Crystal, System, Theory, Remark, Result
an isolated pair of neutral As atoms, "lowest electronic state found, relative to the separate atoms", scalar-relativistic Hartree-Fock, not checked against measurements, E_int at R = 0.25 Å 11027.8 eV; E_int at R = 0.3 Å 7186.6 eV; E_int at R = 0.35 Å 4762.4 eV; E_int at R = 0.4 Å 3313.1 eV; E_int at R = 0.45 Å 2385.5 eV; E_int at R = 0.5 Å 1732.9 eV
an isolated pair of neutral Ta and W atoms, "lowest electronic state found, relative to the separate atoms", scalar-relativistic ωB97M-V, "not checked against measurements; lacks spin-orbit coupling, which matters here", E_int at R = 1.1 Å 153.7 eV; E_int at R = 1.2 Å 91.19 eV; E_int at R = 1.3 Å 53.18 eV; E_int at R = 1.4 Å 29.91 eV; E_int at R = 1.5 Å 15.82 eV; E_int at R = 1.6 Å 7.553 eV